First-principles data

PrMnB₄ (praseodymium manganese boride) [Pbam], (100) facet, terminated by B (out of PrMnB), with B, PrMn (out of PrMnB) and B beneath; r2SCAN meta-GGA; averaged surface energy E_surf: 2.38 J/m²; average isotropic surface stress (positive = tensile): 1.2 N/m